## HgPb2Sn [Cm], (010) surface plane, thickness t = 3.4 Å
PBEsol results
work function: 4.06 eV

## TaNbSSe3 [P3m1], Sb atom occupying a Ta lattice site (Sb(Ta)), 1 in every 4 substituted
PBE+D3(BJ) results
remark: doubtful
N(E) within ~0.4 eV of E_F: 0.569 states/eV per atom

## Ta3Al5 [Pmmm], neutral Al vacancy (V(Al)) (site 3 of 4), supercell of 32 atoms
PBE results
N(E) within ~0.4 eV of E_F: 0.497 states/eV per atom

## HfTiZr2Si4O16 [C2]
MACE-MPA-0 (machine-learned potential) results
VRH shear modulus G: 88.02 GPa
E_VRH: 231.5 GPa
ω_max(Γ) of the simulation cell: 863.5 cm^-1
energy of mixing ΔE_mix (reference states: HfZrSi2O8 and TiZrSi2O8, both in space group I-4): 1.374 meV per atom